rev-vdW-DF2 run on atom of bromine bound to the silicon-terminated (110) face of Mo3Si already covered with 11.8 oxygen atoms per square nanometer, simulation cell of 1.35 nm² in the surface plane (remark: this method missed its lab check on clean surfaces; the surface itself rearranges; the layer has a lower arrangement that the search missed) finished: E_ad (negative = bound) = -2.80 eV
rev-vdW-DF2//r²SCAN+rVV10 run on SF6 adsorbed on hydroxylated wurtzite ZnO(0001), with 5.6 bridging OH per nm², coverage 0.92 per nm², intact (remark: not checked against measurements; the slab has an unscreened polarization field) finished: energy of adsorption, negative when adsorption is favorable = -0.21 eV